{"compound": "hexagonal close-packed elemental ruthenium", "method": "DFT-LDA", "density of states within about 0.2 eV of the Fermi level [states/eV per atom]": 0.774, "mean Fermi velocity [10⁵ m/s]": 6.739, "energy relative to the fcc structure [meV/atom]": -116.7}
{"compound": "HfZrVSe6", "system": "sheet, +0.5% biaxial strain in its plane", "method": "PW91", "density of states within about 0.2 eV of the Fermi level [states/eV per atom]": 0.658, "spin polarisation near the Fermi level [%]": 36.67, "largest spin moment on one atom [μB]": 1.725}
{"compound": "Be", "space_group": "P63/mmc", "method": "DFT (PBE)", "density of states within about 0.2 eV of the Fermi level [states/eV per atom]": 0.059}
{"compound": "ordered CoNiGe0.5Si1.5", "space_group": "Pm", "system": "-1% biaxial strain in the (001) plane", "method": "DFT (PBE)", "density of states within about 0.2 eV of the Fermi level [states/eV per atom]": 0.379, "energy relative to the unstrained cell [meV/atom]": 2.450, "mean in-plane stress, positive in tension [GPa]": -3.056}
{"compound": "Ag2MgSiO4", "space_group": "P-3m1", "method": "DFT (PBE)", "density of states within about 0.2 eV of the Fermi level [states/eV per atom]": 0.421}
{"compound": "hafnium(IV) selenide (HfSe2)", "space_group": "P63/mmc", "method": "DFT (PBEsol)", "remark": "doubtful", "density of states within about 0.2 eV of the Fermi level [states/eV per atom]": 0.177}
{"compound": "ZnFePBr", "space_group": "Pm", "system": "+1.6% biaxial strain in the (100) plane", "method": "DFT (PBE)", "density of states within about 0.2 eV of the Fermi level [states/eV per atom]": 0.659, "largest spin moment on one atom [μB]": 2.713, "energy relative to the unstrained cell [meV/atom]": 2.021, "mean in-plane stress, positive in tension [GPa]": 1.100}
{"compound": "NbRuN2", "space_group": "P4/mmm", "method": "DFT (PBEsol)", "density of states within about 0.2 eV of the Fermi level [states/eV per atom]": 0.553, "mean Fermi velocity [10⁵ m/s]": 3.940}
{"compound": "WTaS4", "system": "2D sheet, +2.4% biaxial strain in its plane", "method": "DFT (PBE)", "density of states within about 0.2 eV of the Fermi level [states/eV per atom]": 0.374, "energy relative to the unstrained cell [meV/atom]": 17.37, "mean in-plane stress, positive in tension [N/m]": 3.553}
{"compound": "rock salt titanium(IV) carbide", "system": "at 5 GPa", "method": "AM05", "density of states within about 0.2 eV of the Fermi level [states/eV per atom]": 0.149, "Drude plasma energy (mean over directions) [eV]": 3.590, "resistivity times mean free path, ρλ (mean over directions) [10⁻¹⁶ Ω m²]": 23.75}
{"compound": "WVN2Se2", "space_group": "P4/mmm", "system": "+3% biaxial strain in the (001) plane", "method": "DFT (PBE)", "remark": "doubtful: the average over energy may be far from the value at the Fermi level itself, and can even change the other way", "density of states within about 0.2 eV of the Fermi level [states/eV per atom]": 0.575, "spin polarisation near the Fermi level [%]": 13.13}
{"compound": "AlFeCo2", "space_group": "P4/mmm", "method": "DFT (PBEsol)", "remark": "doubtful", "density of states within about 0.2 eV of the Fermi level [states/eV per atom]": 0.349, "spin polarisation near the Fermi level [%]": 12.59}
{"compound": "Sn2Sb2O5", "space_group": "P-3m1", "method": "DFT-LDA", "density of states within about 0.2 eV of the Fermi level [states/eV per atom]": 0.144}
{"compound": "ordered Sn0.5Si1.5GeC", "space_group": "Cm", "system": "+2% uniaxial strain along [001]", "method": "DFT (PBEsol)", "density of states within about 0.2 eV of the Fermi level [states/eV per atom]": 0.122, "energy relative to the unstrained cell [meV/atom]": 3.363, "uniaxial stress, positive in tension [GPa]": 3.296}
{"compound": "VTiO4", "space_group": "Cmmm", "system": "on the lattice of TiNbO4", "method": "DFT (PBE)", "density of states within about 0.2 eV of the Fermi level [states/eV per atom]": 0.506, "spin polarisation near the Fermi level [%]": 99.99, "largest spin moment on one atom [μB]": 1.003}
{"compound": "PbSi3C2Ge2", "space_group": "Cm", "system": "+0.5% biaxial strain in the (001) plane", "method": "DFT (PBEsol)", "density of states within about 0.2 eV of the Fermi level [states/eV per atom]": 0.252, "energy relative to the unstrained cell [meV/atom]": 0.449, "mean in-plane stress, positive in tension [GPa]": 0.872}
{"compound": "AlCrTaC", "space_group": "P-3m1", "method": "rSCAN", "density of states within about 0.2 eV of the Fermi level [states/eV per atom]": 0.408}
{"compound": "copper dialuminide (CuAl2)", "space_group": "P-3m1", "method": "r2SCAN meta-GGA", "density of states within about 0.2 eV of the Fermi level [states/eV per atom]": 0.231}
{"compound": "shandite-type Ni3Sn2S2", "space_group": "R-3m", "system": "at 5 GPa", "method": "DFT (PBEsol)", "density of states within about 0.2 eV of the Fermi level [states/eV per atom]": 0.482}
{"compound": "Mn2P", "space_group": "P-62m", "method": "DFT (PBEsol)", "density of states within about 0.2 eV of the Fermi level [states/eV per atom]": 0.897, "spin polarisation near the Fermi level [%]": 45.53, "largest spin moment on one atom [μB]": 2.561, "measured": "ordered moment 1.68 μB (hexagonal, for Mn, 4.2 K, Mn II site)"}
{"compound": "Pt5HgP", "space_group": "P4/mmm", "system": "+1.2% biaxial strain in the (001) plane", "method": "DFT (PBE)", "density of states within about 0.2 eV of the Fermi level [states/eV per atom]": 0.527, "energy relative to the unstrained cell [meV/atom]": 4.787, "mean in-plane stress, positive in tension [GPa]": 3.528}
{"compound": "Co2RuSi6", "space_group": "P-3m1", "system": "+1.5% uniaxial strain along [0001]", "method": "DFT (PBE)", "density of states within about 0.2 eV of the Fermi level [states/eV per atom]": 0.347}
{"compound": "Ti2PSn", "space_group": "P63/mmc", "system": "on the lattice of Ti2BSn", "method": "DFT (PBEsol)", "density of states within about 0.2 eV of the Fermi level [states/eV per atom]": 0.630}
{"compound": "AlB2-type erbium disilicide", "system": "-3% biaxial strain in the (0001) plane", "method": "r2SCAN meta-GGA", "remark": "doubtful: the run may have ended in a false, metastable or unconverged electronic or spin state", "density of states within about 0.2 eV of the Fermi level [states/eV per atom]": 1.054, "mean Fermi velocity [10⁵ m/s]": 2.064, "spin polarisation near the Fermi level [%]": -58.32, "largest spin moment on one atom [μB]": 2.511}